triclinic C7H9ClN4O4S [P-1]; r2SCAN+rVV10; magnitude of the Cl quadrupole coupling constant 0.826 MHz; highest Cl NQR frequency 0.457 MHz
orthorhombic VRuPd [Cmc2_1]; DFT (r2SCAN); magnitude of the Ru quadrupole coupling constant 13.2 MHz; highest Ru NQR frequency 3.95 MHz; EFG tensor eigenvalue V_zz for Pd 8.28 ×10²¹ V/m²; η of the EFG at Pd 0.06; magnitude of the Pd quadrupole coupling constant 132 MHz; highest Pd NQR frequency 39.6 MHz
tetragonal Sr2IrN2 [I4/mmm]; DFT (r2SCAN); magnitude of the N quadrupole coupling constant 2.98 MHz; highest N NQR frequency 2.23 MHz
hexagonal NaBaPdH3 [P6_3/mmc]; DFT (r2SCAN); magnitude of the Ba quadrupole coupling constant 62.7 MHz; highest Ba NQR frequency 31.3 MHz; EFG tensor eigenvalue V_zz for H 0.75 ×10²¹ V/m²; η of the EFG at H 0.12; magnitude of the H quadrupole coupling constant 0.052 MHz; highest H NQR frequency 0.040 MHz
monoclinic C9H13NO6S [P2_1]; r2SCAN+rVV10; magnitude of the S quadrupole coupling constant 3.49 MHz; highest S NQR frequency 1.82 MHz
trigonal Cu2MgS2 [P-3m1]; DFT (r2SCAN); magnitude of the Mg quadrupole coupling constant 0.740 MHz; highest Mg NQR frequency 0.222 MHz; EFG tensor eigenvalue V_zz for S 1.77 ×10²¹ V/m²; η of the EFG at S 0.00; magnitude of the S quadrupole coupling constant 2.97 MHz; highest S NQR frequency 1.48 MHz
rhombohedral Rb2K3InPb8 [R-3m]; DFT (r2SCAN); magnitude of the In quadrupole coupling constant 209 MHz; highest In NQR frequency 34.8 MHz
LaMn2Si2 [I4/mmm]; DFT (r2SCAN); magnitude of the Mn quadrupole coupling constant 2.62 MHz; highest Mn NQR frequency 0.785 MHz; EFG tensor eigenvalue V_zz for Si 3.19 ×10²¹ V/m²; η of the EFG at Si 0.00
tetragonal Ba2OF2 [P4_2/mcm]; DFT (r2SCAN); magnitude of the O quadrupole coupling constant 0.278 MHz; highest O NQR frequency 0.083 MHz; EFG tensor eigenvalue V_zz for F 1.37 ×10²¹ V/m²; η of the EFG at F 0.28
monoclinic InTiPSe5 [C2/m]; r2SCAN+rVV10; magnitude of the Ti quadrupole coupling constant 11.1 MHz; highest Ti NQR frequency 2.38 MHz; EFG tensor eigenvalue V_zz for P -2.03 ×10²¹ V/m²; η of the EFG at P 0.56
tetragonal Sc2Cu2Sn [P4/mbm]; DFT (r2SCAN); magnitude of the Cu quadrupole coupling constant 16.2 MHz; highest Cu NQR frequency 8.37 MHz; EFG tensor eigenvalue V_zz for Sn 10.4 ×10²¹ V/m²; η of the EFG at Sn 0.00
CaLuNi2Al4 [Amm2]; DFT (r2SCAN); magnitude of the Lu quadrupole coupling constant 1660 MHz; highest Lu NQR frequency 326 MHz
tetragonal Nb2Ru3In [P4/mmm]; DFT (r2SCAN); magnitude of the In quadrupole coupling constant 85.6 MHz; highest In NQR frequency 14.3 MHz
tetragonal CuInGeSe4 [I-4]; r2SCAN+rVV10; magnitude of the In quadrupole coupling constant 10.5 MHz; highest In NQR frequency 1.75 MHz; EFG tensor eigenvalue V_zz for Ge 0.79 ×10²¹ V/m²; η of the EFG at Ge 0.00; magnitude of the Ge quadrupole coupling constant 3.73 MHz; highest Ge NQR frequency 0.621 MHz
tetragonal LaNiPO [P4/nmm]; DFT (r2SCAN); magnitude of the O quadrupole coupling constant 0.740 MHz; highest O NQR frequency 0.222 MHz
Sc2InGa2 [P4/mbm]; DFT (r2SCAN); magnitude of the In quadrupole coupling constant 28.7 MHz; highest In NQR frequency 4.78 MHz; EFG tensor eigenvalue V_zz for Ga -6.84 ×10²¹ V/m²; η of the EFG at Ga 0.84; magnitude of the Ga quadrupole coupling constant 28.3 MHz; highest Ga NQR frequency 15.7 MHz